First-principles data

1. pristine Cu(111) after an uptake of 6.1 H atoms nm⁻², recoil ejection of Cu from the surface, Cu kicked along the outward surface normal with 5.279 eV, bonded by 9 Cu-Cu and 2 Cu-H bonds, 0.94 Å beneath the topmost atom, 0.66 nm² supercell, T = 0 K, single trajectory: r²SCAN molecular dynamics angle of its flight from the normal (as the CuH comes clear) 16 degrees, kinetic energy of its lateral motion (as the CuH comes clear) 0.02 eV, kinetic energy of its rotation and vibration (as the CuH comes clear) 0.25 eV, kinetic energy of the slab (as the CuH comes clear) 0.25 eV, largest displacement in the slab (as the CuH comes clear) 0.20 Å
2. chlorinated monoclinic HfO2(-111) with 2.3 terminal Cl per nm² and 6.9 bridging Cl per nm², recoil ejection of HfCl from the surface, HfCl (bridging ligands included) given a 22.87 eV kick normal to and out of the surface, 4 Hf-O, 2 Hf-Cl and 2 Cl-Hf bonds to the surface, Hf lying 2.16 Å below the top atom, 1.31 nm² lateral cell, 0 K, one MD run: r²SCAN molecular dynamics (remark: may be off, as the trajectory didn't conserve energy well) angle of its flight from the normal (as the HfCl2O comes clear) 41 degrees, kinetic energy of its lateral motion (as the HfCl2O comes clear) 1.27 eV, kinetic energy of its rotation and vibration (as the HfCl2O comes clear) 1.85 eV, kinetic energy of the slab (as the HfCl2O comes clear) 5.29 eV, largest displacement in the slab (as the HfCl2O comes clear) 2.17 Å